When cubic BN (F-43m) with Si on 6.25% of the B sites (5.3×10²¹ cm⁻³) (periodic array of neutral dopants, at the undoped r2SCAN lattice) is calculated with r²SCAN (remark: not checked against measurements), the SOC-induced change in E_F − E_CBM (undoped host, rigid-band approximation, same electron concentration) is 0.000 eV.

When CH3CH(CH3)OH* decomposition to CH3CH(CH3)O* and H* on the (111) face of rhodium carrying 1.9 acetylacetonate groups per square nanometer (1.57 nm² cell, acac: acetylacetonate) is calculated with harmonic transition-state theory on optB88-vdW//rev-vdW-DF2 (remark: the same calculation in rev-vdW-DF2 missed its lab check on clean surfaces' barriers; the barrier may be too high, as the path starts above the reactants' lowest state; may be too fast, as any rise to the separated fragments isn't counted), the log10 k_fwd (s⁻¹) at 200 °C is 3.0, the log10 k_fwd (s⁻¹) at 300 °C is 4.7 and the log10 k_fwd (s⁻¹) at 400 °C is 6.0.

We ran r²SCAN on Ni (Fm-3m) (in tension along [100], other stresses relaxed) (remark: the same calculation in PBEsol missed its lab check; in PBEsol an instability sets in before the peak) and found that its ideal tensile strength σ_ideal at the first Cauchy stress maximum is 39.7 GPa.

When F replacing O adjacent to a Zn-site vacancy in ZnO (zinc oxide) (net spin 2 μB at charge +1 and 1 μB at charge 0) is calculated with HSE, the (1+/0) defect level above the top of the valence band is 0.37 eV and the (1+/0) defect level below the bottom of the conduction band is 2.17 eV.